{"formula": "normal Si–Si bond plus one extra H atom near the interface of SiO2 with strain-relaxed Si0.5Ge0.5(001)", "case": "0.7 Å from interface 2 on the Si0.5Ge0.5 side", "xc": "DFT-HSE06", "remark": "one site in one model; not checked against measurements", "hydrogen binding energy relative to the interstitial 8.6 Å inside Si0.5Ge0.5, with the Fermi level at the valence band maximum of Si0.5Ge0.5 (positive if bound) [eV]": 0.55, "ΔEb (positive if bound) with respect to H_i 8.6 Å deep in the Si0.5Ge0.5, EF at midgap(Si0.5Ge0.5) [eV]": 0.36}